Computed values

compound  case  theory  remark  result
freestanding (010)-oriented HfO₂ thin film 4 cation layers thick, cut from the ferroelectric orthorhombic Pca2_1 phase  bulk P along [001], H₂O surface density of 2 per 26 Å² on each of the two faces  HSE06 on r2SCAN+rVV10 geometries  not checked against measurements; sensitive to the arrangement of H; the k-mesh can miss a band edge  electron affinity (from the bulk band edge, mean of both faces) 1.87 eV
a free-standing (100) film of 8 cation layers cut from polar orthorhombic (Pca21) Hf0.5Zr0.5O2  polar axis c, Hf and Zr in alternate planes, with 2 × (O replaced by 2 F) on each face per 26 Å² cell  r2SCAN+rVV10  not checked against measurements; the k-mesh can miss a band edge  electron affinity (from the bulk band edge, polarization's positive face) 4.83 eV; electron affinity (from the bulk band edge, polarization's negative face) 5.02 eV
unsupported ultrathin film of rutile-phase TiO₂ (P42/mnm) consisting of 6 cation planes parallel to (100)  lattice relaxed parallel to the surface, original as-cut areas, both faces bare  one-shot HSE06 on r2SCAN+rVV10 orbitals and geometries  not checked against measurements; one-shot gaps come out too wide in this compound; the k-mesh can miss a band edge  electron affinity (from the bulk band edge, mean of both faces) 4.62 eV
unsupported (100) thin film of β-phase (C2/m) Ga₂O₃ with a thickness of 6 cation layers  indexed with a = 12.2 Å, b = 3.0 Å, c = 5.8 Å, no adsorbates  r2SCAN+rVV10  not checked against measurements; the k-mesh can miss a band edge  electron affinity (from the bulk band edge, mean of both faces) 4.39 eV
unsupported ultrathin film of rutile-phase GeO₂ (P42/mnm) consisting of 7 cation planes parallel to (101)  uncovered surfaces  one-shot HSE06 on r2SCAN+rVV10 orbitals and geometries  not checked against measurements; the k-mesh can miss a band edge  electron affinity (from the bulk band edge, mean of both faces) 4.96 eV
freestanding ZrO₂ membrane with (111) faces and 4 cation layers, derived from the centrosymmetric Pbcn polymorph  indexed with a = 5.0 Å, b = 5.6 Å, c = 5.2 Å, no adsorbates  one-shot HSE06 on r2SCAN+rVV10 orbitals and geometries  not checked against measurements; the Pbcn crystal isn't quite a minimum; it may have no barrier to the lower form; only metastable; the k-mesh can miss a band edge  electron affinity (from the bulk band edge, mean of both faces) 1.94 eV
a free-standing (100) film of 6 cation layers cut from θ (C2/m) Al2O3  indexed on a 11.8 × 2.9 × 5.6 Å cell, 2×1 cell, with 1 NH3 taken up on each face per 33 Å² cell  one-shot HSE06 on r2SCAN+rVV10 orbitals and geometries  not checked against measurements; the lowest empty level may be a vacuum state; sensitive to the arrangement of H; the k-mesh can miss a band edge  electron affinity (mean of both faces) 0.66 eV; computed band gap (counting any surface states) 4.62 eV